Calculated properties

Formula, Case, Functional, Remark, Isotropic component of the phosphorus-31 hyperfine tensor [MHz], ³¹P anisotropic hyperfine coupling constant b (A∥ = a + 2b) [MHz]
3C-gallium monophosphide, "vacancy–vacancy defect pair (V_Ga–V_P), charge -3, spin 1/2, about Cs symmetry, nucleus: P with 4 Ga at 2.35 to 2.39 Å, 2.39 Å from the atom with the most spin, mean of 2 alike", PBEsol on HSE06 geometries, the isotropic part lacks core polarization; in a test radical the isotropic part was over 25% off the all-electron value, 114, 13.9